Simulation summary

We ran r2SCAN+rVV10 on the ligand transfer O* + PCl3 → O-PCl2* + Cl*, which hands Cl to a top Al atom (originally bonded to 3 O) on pristine amorphous Al2O3 surface (surface area of 1.11 nm² per cell) (remark: one patch of a glass that a learned potential made) and found that its d_Cl-Al (new bond, product) is 2.13 Å and its d_P-O (new bond, product) is 1.65 Å.

We ran r2SCAN+rVV10 on the ligand transfer F* + AlCl2(CH3) → Cl* + AlFCl(CH3), which hands Cl to a top Al atom (originally bonded to 6 F) on α-AlF3(01-12) at its sixfold site (1.92 nm² cell) and found that its d_Cl-Al (new bond, product) is 2.14 Å.